Computed values

According to PBEsol, GeGa2O4 (space group Ama2, No. 40) (remark: without LO-TO splitting) has a highest-frequency Γ mode without LO–TO splitting of 820 1/cm.
According to PET-OMat-S (machine-learned potential), Ga5AlP4Bi2 (space group Pmm2, No. 25) (remark: without LO-TO splitting) has a highest-frequency Γ mode without LO–TO splitting of 386 1/cm.